trigonal Si3GeSn2 [P3m1] / PET-OMAD-S (machine-learned potential) / formation energy 0.16 eV/atom
orthorhombic PtSi [Pnma], (010) surface, 5.4 Å film / DFT (LDA) / work function 4.93 eV [measured: PtSi (Pnma): work function 5.4 eV (approximate mid-value of reported values)]
tetragonal ordered Ga0.8Al0.2As(100) [I-4], 4.5-Å-thick slab / PBE+D4 (remark: doubtful: it includes the strain energy of another functional's geometry) / surface energy 1.26 J/m2
orthorhombic TiCu2 [Cmcm] / r2SCAN+rVV10 / density of states within about 0.2 eV of the Fermi level 0.521 states/eV per atom
rhombohedral ordered CsCl0.5Br0.5 [R-3m] / DFT-PBE / electron effective mass 0.40 m_e
TiRuO4 [P-421m] / AM05 / density of states within about 0.4 eV of the Fermi level 0.518 states/eV per atom
Ni2Cl3Br [C2/m], sheet, 1 layer / DFT-PBE / largest spin moment on one atom 1.472 μB
rhombohedral Pt3SSe5 [R3] / PBE+D3(BJ) / lattice constant a 6.474 Å / lattice constant c 14.44 Å / density 9.621 g/cm³ / mean distance to the nearest neighbour 2.476 Å / mean spacing of the layers 4.813 Å
trigonal CoNi2 [P-3m1] / DFT-PBEsol / density of states within about 0.2 eV of the Fermi level 1.185 states/eV per atom / mean Fermi velocity 3.086 10⁵ m/s / spin polarisation near the Fermi level -73.54 % / largest spin moment on one atom 1.667 μB
hexagonal-diamond Ge [P63/mmc], Sb substitutional (Sb_Ge), 25% Sb-doped, under +1.5% (0001) epitaxial strain / DFT-PBEsol / lattice constant a 4.068 Å / lattice constant c 7.389 Å / mean distance from the doped site to its 4 nearest neighbours 2.705 Å / change in volume per atom 12.47 %
3C-SiC [F-43m], (110) surface, 4.6 Å film, hydrogen-capped / PBE0@PBE / computed band gap 4.38 eV [measured: bulk SiC (3C, F-43m): band gap 2.4 eV (300 K)]
WTeSe, nanosheet / DFT (LDA) / mean distance to the nearest neighbour 2.590 Å / height between the outermost atoms 3.981 Å / lattice constant a 6.613 Å / lattice constant b 6.925 Å / mean distance from Te to its 3 nearest neighbours 2.766 Å / mean distance from Se to its 3 nearest neighbours 2.531 Å